compound; space group; case; functional; remark; result; measured
dinickel germanide; P6₃/mmc, #194; +0.8% strain applied along the [112̄0] axis; rSCAN; -; DOS within ~0.2 eV of E_F 0.581 states/eV per atom; -
Ta₂MoS₅Se; Cm, #8; +3% shear deformation between [100] and [010]; LDA; -; DOS within ~0.2 eV of E_F 0.619 states/eV per atom; -
LaNiO₂; P4/mmm, #123; -; LAK; -; "DOS within ~0.2 eV of E_F 0.117 states/eV per atom; spin polarization ratio near the Fermi energy 56.35 %; max. atomic spin moment m_s 1.029 Bohr magnetons"; -
Fe₆CoPt₂Ni; P4mm, #99; P = 5 GPa; GGA-PBEsol; -; "DOS within ~0.2 eV of E_F 0.871 states/eV per atom; spin polarization ratio near the Fermi energy -41.45 %; max. atomic spin moment m_s 2.864 Bohr magnetons"; -
La₃SnN₂; I4/mmm, #139; P = 3 GPa; r²SCAN; -; DOS within ~0.2 eV of E_F 0.489 states/eV per atom; -
lead; I4/mmm, #139; -; r²SCAN; -; "DOS within ~0.2 eV of E_F 0.521 states/eV per atom; average Fermi velocity 14.46 10⁵ m/s; VRH shear modulus G 7.18 GPa; Hill-averaged Young's modulus 20.42 GPa; c11 43.53 GPa; c12 42.24 GPa"; Pb (Fm-3m): shear modulus = 5.59 GPa (cast), Young's modulus = 16 GPa (thin rod)
AgPt₂CoAl₄; Cmmm, #65; -; r²SCAN; -; DOS within ~0.2 eV of E_F 0.345 states/eV per atom; -
CrFePt₆; P4/mmm, #123; +0.8% isotropic strain within the (110) plane; v2-sregTM; -; "DOS within ~0.2 eV of E_F 1.073 states/eV per atom; spin polarization ratio near the Fermi energy 28.69 %; max. atomic spin moment m_s 3.360 Bohr magnetons"; -
RhAl₃; P6₃/mmc, #194; -; r²SCAN; -; DOS within ~0.2 eV of E_F 0.171 states/eV per atom; -
Au₃Cu₂; R3̄m, #166; using the Pd₃Cu₂ cell parameters; HSE; -; DOS within ~0.2 eV of E_F 0.217 states/eV per atom; -
CoPd5Si3; I-4m2; -; r2SCAN+rVV10; -; DOS within ~0.2 eV of E_F 0.327 states/eV per atom; -
Ti5Pt4Au; P4/mmm; -; LDA (VWN); -; DOS within ~0.2 eV of E_F 1.136 states/eV per atom; -
ReAu₃Cu; C2/c, #15; -; HSE12s; -; "DOS within ~0.2 eV of E_F 0.276 states/eV per atom; spin polarization ratio near the Fermi energy 3.47 %; max. atomic spin moment m_s 2.462 Bohr magnetons"; -
MoPtCo₆; P4/mmm, #123; -; PBEsol+SOC; -; "DOS within ~0.2 eV of E_F 1.131 states/eV per atom; max. atomic spin moment m_s 1.348 Bohr magnetons; maximum absolute site-resolved orbital moment m_orb 0.065 Bohr magnetons"; -
HfPd₈; I4/mmm, #139; uniaxial [001] strain of +3%, laterally clamped; r2SCAN-L; -; DOS within ~0.2 eV of E_F 0.966 states/eV per atom; -
Rh₄NiCu; P3m1, #156; -2.4% strain applied along the [0001] axis; SCAN+rVV10; -; "DOS within ~0.2 eV of E_F 1.196 states/eV per atom; spin polarization ratio near the Fermi energy -2.32 %; max. atomic spin moment m_s 0.974 Bohr magnetons"; -
TaVNi₆; Pmm2, #25; -; rSCAN; -; DOS within ~0.2 eV of E_F 0.725 states/eV per atom; -
ZrPtSe3Te; Cm; at 0.5 GPa; r2SCAN+D3(BJ); -; DOS within ~0.2 eV of E_F 0.202 states/eV per atom; -
Ca₂MgNi₄Al₃; P4̄m2, #115; uniaxial [001] strain of +1.6%, laterally clamped; WC; doubtful; DOS within ~0.2 eV of E_F 0.602 states/eV per atom; -
Cs₂AgSnBr₅Cl; I4mm, #107; -; LAK; -; DOS within ~0.2 eV of E_F 0.139 states/eV per atom; -
FeCo₂Rh; I4̄m2, #119; -; v2-sregTM; -; "DOS within ~0.2 eV of E_F 0.966 states/eV per atom; average Fermi velocity 2.934 10⁵ m/s; spin polarization ratio near the Fermi energy -42.19 %; max. atomic spin moment m_s 2.722 Bohr magnetons"; -
sudovikovite (platinum diselenide); -; +5.4% shear deformation between [11̄00] and [112̄0]; rev-vdW-DF2; -; "DOS within ~0.2 eV of E_F 0.281 states/eV per atom; average Fermi velocity 4.401 10⁵ m/s; strain energy 10.90 meV atom⁻¹; stress in shear 3.166 GPa"; -
V₂Cu₅Ni; P4̄m2, #115; -; LDA; -; DOS within ~0.2 eV of E_F 0.734 states/eV per atom; -
MoRu₂Ni; P4/mmm, #123; -; AM05; -; "DOS within ~0.2 eV of E_F 0.683 states/eV per atom; average Fermi velocity 4.509 10⁵ m/s"; -
Ni3Sb; Pm-3m; -; WC; -; "DOS within ~0.2 eV of E_F 0.895 states/eV per atom; average Fermi velocity 2.731 10⁵ m/s; VRH shear modulus G 70.79 GPa; Hill-averaged Young's modulus 188.8 GPa; c11 273.6 GPa; c12 147.0 GPa"; -
AuCu₅; P6̄2m, #189; -; BLYP; -; DOS within ~0.2 eV of E_F 0.305 states/eV per atom; -
PtCu₆; Fmmm, #69; -; r²SCAN; -; DOS within ~0.2 eV of E_F 0.311 states/eV per atom; -
L12 Cu₃Au; -; -; r2SCAN-L; -; DOS within ~0.2 eV of E_F 0.296 states/eV per atom; -
NiTaF₆; Fm3̄m, #225; using the PdTaF₆ cell parameters; r2SCAN+rVV10; -; "DOS within ~0.2 eV of E_F 1.590 states/eV per atom; spin polarization ratio near the Fermi energy -77.72 %; max. atomic spin moment m_s 1.110 Bohr magnetons"; -
HfNiGa; P-62m; +3% biaxial strain in the (0001) plane; rev-vdW-DF2; -; DOS within ~0.2 eV of E_F 0.480 states/eV per atom; -
NiPd₄In; Cmmm, #65; P = 3 GPa; HSE; -; "DOS within ~0.2 eV of E_F 0.267 states/eV per atom; spin polarization ratio near the Fermi energy -1.54 %; max. atomic spin moment m_s 0.987 Bohr magnetons"; -
V2MoS4Se2; P-6m2; -; TASK; -; "DOS within ~0.2 eV of E_F 0.114 states/eV per atom; spin polarization ratio near the Fermi energy 53.30 %; max. atomic spin moment m_s 1.274 Bohr magnetons"; -